Simulation summary

With r2SCAN+U, we obtain for calcite-type SrCO3 [R-3c] a calculated least direct gap of 5.47 eV.
With hybrid DFT (HSE06), we obtain for monoclinic HgCuO2 [C2/m, monoclinic] a calculated least direct gap of 2.53 eV, a density of 8.45 g/cm³ and an energy above competing phases of 20 meV/atom.
With r2SCAN+rVV10, we obtain for orthorhombic Ni2Sb2Se5 [Cmc2_1, orthorhombic] a calculated least direct gap of 0.41 eV.
With r2SCAN+U, we obtain for orthorhombic Hf2NiSrO6 [Pmma, orthorhombic] a calculated least direct gap of 3.25 eV.